Calculated properties

formula	case	method	remark	QTAIM charge of the attacked Nb center [e]	partial charge (Bader) on the leaving O [e]	QTAIM charge of the molecule's attacking H atom [e]	atoms-in-molecules (AIM) net charge of the transferred hydrogen [e]
Nb2O5 (amorphous)	reaction Nb-O + H2 → Nb-H + H-O of one molecule with one Nb-O bond, in the product state after cleavage of one typical Nb–O bond (length 1.86 Å, Nb–O–Nb angle 145°, Nb center bound to 6 O, departing O to 2 Nb)	r2SCAN+rVV10	a learned potential made the glass; other bonds change too; reducing the cations instead may be far more favourable; the attacked bond doesn't fully break	2.75	-1.28	-0.38	0.65